First-principles data

Crystal	Symmetry	System	Method	Result	measured
MoV2TaO6	R3	at 5 gigapascals	PBEsol+DMFT	highest long-lived on-site d-electron moment in the paramagnetic (PM) phase 2.686 μB; maximum short-time (τ = 0) d-shell moment 2.841 μB	-
Ca2AuO2Cl	R-3m	-	DFT-r2SCAN	mean atomic volume 19.0 Å3/atom	-
HfO2	Pca21	-	evGW0@r2SCAN	computed bandgap 6.38 eV	HfO2 (monoclinic, P21/c): band gap 5.7 eV
cupric oxide (CuO)	P4_2/mmc	-	DFT-r2SCAN	electron-phonon resistivity at 300 K 36.0 uOhm cm	-